Computed values

La5Ga2Si [#140] by r2SCAN → shear modulus 20.5 GPa, Young's modulus of elasticity 53.9 GPa, Poisson's ratio σ 0.31, density ρ 6.12 g/cm^3, bulk modulus B 47.5 GPa, universal anisotropy factor AU 2.0
Ba2Ir2Ga [#15] by r2SCAN → Vzz(Ba) -17.7 ×10²¹ V/m², asymmetry parameter of the electric field gradient at Ba 0.98, Ba quadrupolar coupling constant CQ (absolute value) 101 MHz, highest nuclear quadrupole resonance frequency of barium 58.0 MHz, Vzz(Ga) -8.37 ×10²¹ V/m², asymmetry parameter of the electric field gradient at Ga 0.71
Dy3CuSiS7 [#173] by r2SCAN → B0 76 GPa
CrZrSbO6 [P42nm] by HSE06 → calculated minimum direct band gap 4.26 eV, calculated band-gap energy (incl. SOC) 4.26 eV
ordered Co3Ge0.5Si0.5 [#123] by r2SCAN → imaginary part of the interband dielectric function at 3 eV 13, imaginary part of the interband dielectric function at 5 eV 7.1
Ba2Zn4InGe3 [P-4m2] by r2SCAN → orbital-resolved DOS at EF for Ba 5d (eV⁻¹ per Ba atom) 0.26, orbital-resolved DOS at EF for Zn 3d (eV⁻¹ per Zn atom) 0.010, orbital-resolved DOS at EF for In 5s (eV⁻¹ per In atom) 0.069, orbital-resolved DOS at EF for In 5p (eV⁻¹ per In atom) 0.37, orbital-resolved DOS at EF for Ge 4s (eV⁻¹ per Ge atom) 0.024, orbital-resolved DOS at EF for Ge 4p (eV⁻¹ per Ge atom) 0.32
Ti3C2Bi [#194] by r2SCAN → imaginary part of the interband dielectric function at 0.5 eV 56, imaginary part of the interband dielectric function at 0.75 eV 37, imaginary part of the interband dielectric function at 1 eV 35, imaginary part of the interband dielectric function at 1.25 eV 30, imaginary part of the interband dielectric function at 1.5 eV 19, imaginary part of the interband dielectric function at 2 eV 13
Ba2Pd5Sn4 [Fmmm] by r2SCAN → calculated band-gap energy (incl. SOC) 0.00 eV
ScMo3B4 [#38] by r2SCAN → volume-normalized absorption cross section of a small nanosphere in water (400–700 nm) 13 μm²/μm³, volume-normalized absorption cross section of a small nanosphere in water (700–1350 nm) 4.0 μm²/μm³
HfPtGa5 [#123] by r2SCAN → DOS at EF with SOC 0.36 per eV per atom
Y2RhAu [P4/mmm] by r2SCAN → mean imaginary dielectric constant ε₂ due to interband transitions at wavelengths of 800 to 2500 nm 17
Fe2Te3S [Pm] by r2SCAN (remark: metallic, and in good metals electrons carry most of the heat) → B/G ratio 1.66, longitudinal sound velocity 3.47 km/s, shear wave velocity 2.01 km/s, mean acoustic wave velocity 2.23 km/s, Debye temperature 232 K, minimum lattice thermal conductivity κ_min 0.51 W/(m K)